LAK ΔSCF on r²SCAN geometries run on a-InGaZnO (In:Ga:Zn = 2:1:1), In atom (with a share of the trapped electrons; neighbours O at 2.15, 2.20, 2.31 and 2.42 Å; nearest metal In at 2.81 Å; 1.83 Å from the defect) at an O vacancy (charge 0; the missing O was bonded to 2 In and 2 Zn; nearest metals In at 1.3 Å, In at 1.8 Å, Zn at 2.3 Å, Zn at 2.7 Å and Ga at 3.5 Å) (remark: not checked against measurements; a learned potential made the glass; includes a lasting rearrangement of the glass) finished: core-level In 3d binding-energy shift (relative to its element's mean in the defect-free film) = 0.16 eV
HSE06 ΔSCF on r²SCAN geometries run on a-InGaZnO (In:Ga:Zn = 1:3:2), In atom (neighbours O at 2.08, 2.12, 2.13, 2.16 and 2.28 Å; nearest metal Ga at 3.09 Å; 2.58 Å from the defect) at interstitial H (charge +1; as a hydroxyl; nearest metals Ga at 2.4 Å, Zn at 2.6 Å, In at 2.6 Å, Ga at 2.7 Å and Zn at 2.9 Å) (remark: not checked against measurements; a learned potential made the glass; without the cell's charged background, about 0.2 eV higher per unit of positive charge) finished: core-level In 3d binding-energy shift (relative to its element's mean in the defect-free film) = 0.45 eV